the gas-phase reaction SiHBr3 → SiHBr2 + Br
functional: ωB97M(2)//PBE0-D3(BJ)
remark: not checked against measurements
ΔH_298K of reaction: 381.1 kJ mol⁻¹

the gas-phase reaction Ru2Cl4(CO)6 → Ru2Cl4(CO)5 + CO
functional: r2SCAN-D4//PBE0-D3(BJ)
remark: the same calculation in ωB97M-V missed its lab check
ΔH_298K of reaction: 67.7 kJ mol⁻¹

gas-phase conversion of SiHCl3 to SiCl4 via protonolysis by HCl with release of H2
functional: CCSD(T)//ωB97X-D3(BJ)
298 K reaction enthalpy: -72.5 kJ mol⁻¹

bimolecular gas-phase addition step CH3OH + RuO4 → RuO3(CH3O)(OH)
functional: PW6B95-D3(BJ)//ωB97X-D3(BJ)
remark: not checked against measurements; a species has a lower, rearranged form
298 K reaction enthalpy: 83.4 kJ mol⁻¹

the gas-phase reaction Si(CH3)3(N(CH3)2) + Si(NH2)(OSiH3)3 → Si(CH3)3(NHSi(OSiH3)3) + HN(CH3)2, second reactant: a molecular model of an amino group on oxide; surface modeled: silicon oxynitride
functional: r2SCAN-D4//ωB97X-D3(BJ)
remark: not checked against measurements
298 K reaction enthalpy: -21.2 kJ mol⁻¹

the gas-phase abstraction SiHF3 + H → SiF3 + H2
functional: PBE0-D3(BJ)//ωB97X-D3(BJ)
298 K reaction enthalpy: -16.3 kJ mol⁻¹

gas-phase conversion of MoOF4 to MoO(HCOO)F3 via protonolysis by HCOOH with release of HF
functional: CCSD(T)//ωB97X-D3(BJ)
remark: the same calculation in ωB97M-V missed its lab check on transition metals' reaction enthalpies
298 K reaction enthalpy: 4.9 kJ mol⁻¹

gas-phase reaction Sn(tBu)(NMe2)3 + HF → SnF(NMe2)3 + isobutane
functional: PBE0-D3(BJ)
remark: not checked against measurements
ΔH_298K for the reaction: -86.2 kJ mol⁻¹
entropy of reaction at 298 K and 1 bar: 37 J/(mol K)

gas-phase ligand exchange between MoF6 and Al(CH3)3 to form Mo(CH3)F5 and Al(CH3)2F
functional: ωB97M-V//ωB97X-D3(BJ)
remark: not checked against measurements
298 K reaction enthalpy: -80.0 kJ mol⁻¹
ΔrG(100 °C, 1 bar): -86.8 kJ mol⁻¹
ΔrG(200 °C, 1 bar): -88.9 kJ mol⁻¹
ΔrG(300 °C, 1 bar): -91.0 kJ mol⁻¹
ΔrG(400 °C, 1 bar): -93.2 kJ mol⁻¹

gas-phase ligand exchange between ScBr3 and AlH3 to form ScHBr2 and AlH2Br
functional: ωB97M-V//ωB97X-D3(BJ)
remark: not checked against measurements
298 K reaction enthalpy: 53.3 kJ mol⁻¹
ΔrG(100 °C, 1 bar): 41.8 kJ mol⁻¹
ΔrG(200 °C, 1 bar): 38.0 kJ mol⁻¹
ΔrG(300 °C, 1 bar): 34.0 kJ mol⁻¹
ΔrG(400 °C, 1 bar): 29.9 kJ mol⁻¹

the gas-phase ligand exchange GaF3 + BH3 → GaHF2 + BH2F
functional: ωB97M-V//ωB97X-D3(BJ)
remark: not checked against measurements
298 K reaction enthalpy: -99.4 kJ mol⁻¹
ΔrG(100 °C, 1 bar): -106.7 kJ mol⁻¹
ΔrG(200 °C, 1 bar): -108.5 kJ mol⁻¹
ΔrG(300 °C, 1 bar): -110.3 kJ mol⁻¹
ΔrG(400 °C, 1 bar): -112.0 kJ mol⁻¹

gas-phase reaction MoOBr3 + SiH4 → Mo(O)HBr2 + SiH3Br
functional: ωB97M(2)//PBE0-D3(BJ)
remark: not checked against measurements
ΔH_298K for the reaction: 24.9 kJ mol⁻¹

the gas-phase reaction Al(CH3CH(CH2)CH3)F2 → Al(CH3CH(CH2)CH3)F + F
functional: rev-vdW-DF2//PBE0-D3(BJ)
remark: not checked against measurements
ΔH_298K of reaction: 659.3 kJ mol⁻¹

gas-phase reaction Ru(EtCp)2 → Ru(EtCp) + EtCp
functional: PBE0-D3(BJ)
remark: not checked against measurements
ΔH_298K of reaction: 571.4 kJ mol⁻¹
entropy of reaction at 298 K and 1 bar: 237 J/(mol K)

gas-phase reaction SiI3OH → SiI2OH + I
functional: ωB97M-V//PBE0-D3(BJ)
remark: not checked against measurements
ΔH_298K of reaction: 281.3 kJ mol⁻¹

the gas-phase silylation Zn(CH3)2 + SiH4 → Zn(SiH3)(CH3) + CH4
functional: ωB97M-V//ωB97X-D3(BJ)
remark: not checked against measurements
298 K reaction enthalpy: -35.7 kJ mol⁻¹
ΔrG(100 °C, 1 bar): -35.5 kJ mol⁻¹
ΔrG(200 °C, 1 bar): -35.3 kJ mol⁻¹
ΔrG(300 °C, 1 bar): -35.0 kJ mol⁻¹
ΔrG(400 °C, 1 bar): -34.7 kJ mol⁻¹